Simulation summary

We ran ωB97M-V//r²SCAN+rVV10 on bis(ethylcyclopentadienyl)ruthenium adsorbed on a full inhibitor layer of butanethiol (bound by BuSH + OH* → C4H9S* + H2O; 3.3 per nm²), less one molecule per cell, on non-crystalline HfO2 with 6.7 surface OH groups per square nanometer (surface cell area 1.19 nm²) (remark: not checked against measurements; one patch of a glass that a learned potential made) and found that its molecular E_ads, negative for exothermic adsorption is -1.19 eV. We ran B3LYP-D4/C-PCM with no outer waters on aqueous [Cr(NH3)(H2O)5]³⁺ (octahedral, quartet) and found that its d(O–H) of the most positively charged hydrogen is 0.975 Å, its vibrational ZPE is 435.6 kJ/mol and its chromium coordination number (CN) is 6. We ran DD-r²SCAN on a Pd_{Al} center in aluminum nitride (lowest formation energy configuration for each q) (remark: not checked against measurements) and found that its (0/−1) acceptor level above the valence band is 3.01 eV, its pressure coefficient of the (0/-1) charge transition level with respect to the valence band edge is 10 meV/GPa and its pressure coefficient of the (0/-1) transition level relative to the conduction band, as depth below the CBM is 34 meV/GPa. We ran r²SCAN with semicore states on a Zn atom (bonded to 4 O at 1.91 to 2.03 Å) in non-crystalline In–Ga–Zn oxide with [In]:[Ga]:[Zn] = 1:3:2 (defect-free quenched configuration #7) (remark: such values missed their lab check; a learned potential made the glass) and found that its ⁶⁷Zn quadrupole coupling constant (C_Q) is -16.3 MHz. We ran rev-vdW-DF2 on a bilayer of H-MoSTe (Te-Mo-S from the bottom) on WSe2 in AbA BaB stacking (sites lettered from the bottom, anions in capitals, strained to a common lattice) (remark: not checked against measurements) and found that its ΔV (top vacuum − bottom vacuum) is -1373.2 mV, its rigid-layer shear (C) mode frequency is 18.4 1/cm and its interlayer breathing frequency ωLB in the rigid-layer model is 28.7 1/cm. We ran optB88-vdW//rev-vdW-DF2 on the reaction NiCl2* + SiCl3* → NiCl* + SiCl4* on Ni-terminated δ-Ni2Si(100) (axes b < a < c) (remark: the same calculation in rev-vdW-DF2 missed its lab check; further bonds break past the saddle) and found that its energy barrier measured from the isolated adsorbed reactants is 1.04 eV. When wurtzite ZnO alloyed with Li and Ga at 4.17% and 4.17% of the cation sites, respectively (0 GPa, Zn44Li2Ga2O48 quasirandom supercell, single configuration) is calculated with r²SCAN+rVV10, the ECN of O is 4.0 and the mean bond distance of O to its bonded neighbours is 1.960 Å. When the reaction Ru(C5H5)* + H2 → RuH(C5H5)* + H* (with that H on an atom that held the fragment) on amorphous Si3N4 with 4.3 NH2 and 4.3 NH per nm², carrying the product of N-H* + RuCp2 → N-Ru(C5H5)* + CpH (surface cell area 1.16 nm²) is calculated with r²SCAN+rVV10 (remark: its edge-sharing tetrahedra may be unusually reactive; one patch of a glass that a learned potential made; the slab has a lower form), the H-N distance of the bond formed in the reaction, in the product geometry is 1.01 Å and the Ru-H distance of the bond formed in the reaction, in the product geometry is 1.65 Å. We ran r2SCAN meta-GGA on an extra Zn atom in amorphous SiO2 of ordinary density, built by bond switching (charge +1, mean over cells' lowest sites) (remark: the glass is a bond-switching model) and found that its Bader charge of Zn is 0.81 e and its net magnetic moment (spin) is 1 μB. When gaseous NCl2⁺ (singlet, cation of: nitrogen dichloride) is calculated with ωB97X-D3(BJ), the charge on the N atom from Hirshfeld population analysis (HPA) is 0.11 e and the Hirshfeld atomic charge of each Cl is 0.44 e. When the reaction H* + H* → H2(g) (recombinative desorption) at the two atoms of one dimer (Si-H and Si-H) on H-covered Si(001)-2×1, with one Ge atom just under the site (2.36 nm² cell) is calculated with r²SCAN+rVV10 (remark: not checked against measurements), the energy of reaction to the separated products is 2.21 eV, the surface reaction energy excluding product desorption is 2.17 eV and the desorption energy of the volatile product is 0.04 eV. When Si_{i}-In_{Si} in silicon (charge 0, spin 1/2, about Cs symmetry, nucleus: In with 5 Si at 2.44 to 2.79 Å, part of the defect, 2.52 Å from the atom with the most spin) is calculated with r²SCAN on HSE06 geometries (remark: probably depends on the cell's size; the isotropic part lacks core polarization; in a test radical the isotropic part was over 25% off the all-electron value), the isotropic hyperfine coupling constant a_iso for ¹¹⁵In is 35.8 MHz and the anisotropic ¹¹⁵In hyperfine interaction constant b (A∥ = a + 2b) is 15.0 MHz. When H_{i}-Li_{Ga} in β-gallium oxide (q = -1, 4-coordinate Ga site, point group Cs) is calculated with r2SCAN meta-GGA, the H–O bond length at the defect is 0.969 Å, the H···O distance from the defect H atom to the nearest acceptor it points toward is 2.236 Å, the ⟨d(Li–O)⟩ over 2 O neighbors of the defect Li is 1.808 Å and the net spin magnetic moment is 0 μB. When lone Ir adatom on a suspended 1H-MoS2 sheet, one layer thick, strained 2% in biaxial tension, with two nearest S vacancies on opposite surfaces is calculated with RPBE on r²SCAN+rVV10 geometries (remark: the same calculation in r2SCAN+rVV10 missed its lab check), the maximum binding energy over all sites, relative to the free atom (positive = bound) is 4.75 eV, the transition-state energy for penetration relative to the free atom is -3.70 eV, the most favorable site energy, adatom on the perfect sheet as reference is -2.19 eV and the energy at the through-sheet saddle point with respect to an adatom on the defect-free sheet is -1.14 eV. We ran optB88-vdW//rev-vdW-DF2 on Co(0001) with adsorbed CH3N(C)CHCO (remark: the same calculation in rev-vdW-DF2 missed its lab check) and found that its formation energy w.r.t. CH4(g) + NH3(g) + H2O(g) + H2(g) is 5.00 eV. We ran r²SCAN+rVV10//rev-vdW-DF2 on the dissociation of adsorbed CH3CH(CH3)C(CH3)CH3 into adsorbed CH3C(CH3)C(CH3)CH3 and adsorbed H on the Ru/Si-terminated (110) surface of CsCl-type RuSi (remark: not checked against measurements) and found that its ΔE_rxn (species adsorbed separately) is -0.01 eV.